DFT results

According to r2SCAN+rVV10//rev-vdW-DF2, Ru(CH2CHCHCH2)* + O* → Ru(CH2CHCCH2)* + OH* on Ru(10-15) (remark: this method puts whole depositions too far uphill) has a reaction energy (each species adsorbed separately) of 0.52 eV. At the optB88-vdW//rev-vdW-DF2 level, the reaction MoH2Cp2* + O* → MoH2(Cp)* + cyclo[CH(O)CHCHCHCH]* on Mo(110) (remark: this method puts whole depositions too far uphill) shows a reaction energy (each species adsorbed separately) of -0.32 eV.